Computed values

CuNiPt6 (I4/mmm, no. 139) was studied in r2SCAN meta-GGA, where its ΔEf equals -0.1 eV atom⁻¹.

HfPdNiAl (P6_3mc, no. 186) was studied in optPBE-vdW, where its ΔEf equals -0.7 eV atom⁻¹.

Within DFT (PBEsol), Zr5Pt4Au (P4/mmm) is found to have a ΔEf of -0.9 eV atom⁻¹.

Within r2SCAN+rVV10, InBiS (C2/m, no. 12) (remark: doubtful: it includes the strain energy of another functional's geometry) is found to have a ΔEf of -0.5 eV atom⁻¹.

TiMo3SSe7 (Pm, no. 6) was studied in rev-vdW-DF2, where its ΔEf equals -0.8 eV atom⁻¹.

Sr2Ni3ZnGa4 (P-4m2, no. 115) was studied in DFT (PBEsol), where its ΔEf equals -0.4 eV atom⁻¹.

Within r2SCAN+rVV10, BiBr2I (P6_3/mmc, no. 194) (remark: doubtful: it includes the strain energy of another functional's geometry) is found to have a ΔEf of -0.4 eV atom⁻¹.

CaPd2SiP (I4mm, no. 107) was studied in HSE06 hybrid DFT (remark: doubtful: it includes the strain energy of another functional's geometry), where its ΔEf equals -1.0 eV atom⁻¹.

Within RPA@PBEsol, inverse Heusler Mn2CoAl (remark: doubtful: it includes the strain energy of another functional's geometry) is found to have a ΔEf of -0.3 eV atom⁻¹.

ScNi5 (P6/mmm) was studied in DFT (PBEsol), where its ΔEf equals -0.3 eV atom⁻¹.

Within r2SCAN meta-GGA, ordered Ta1.5Nb0.5Ru (C2/m, no. 12) is found to have a ΔEf of -0.3 eV atom⁻¹.

Within r2SCAN meta-GGA, Zr2IrRh3 (R-3m, no. 166) is found to have a ΔEf of -0.7 eV atom⁻¹.